[HSEsol] AgAl31Sn16Te16 (P2): magnetic moment = 0.00 μB/atom
[r²SCAN] Ti3TcRh2 (P4/mmm): magnetic moment = 0.00 μB/atom
[r²SCAN] Ni13Ir8B8 (Fm-3m): magnetic moment = 0.15 μB/atom
[r²SCAN] HfCu2 (P6/mmm): magnetic moment = 0.00 μB/atom
[r2SCAN+rVV10] Ac4Ga2AsN5 (C2/c): magnetic moment = 0.00 μB/atom
[r²SCAN] beryllium oxide (Pm-3n): magnetic moment = 0.00 μB/atom
[r²SCAN] Mn2InN (P4/nmm): magnetic moment = 0.00 μB/atom
[r²SCAN] LaPd3S4 (Pm-3n): magnetic moment = 0.00 μB/atom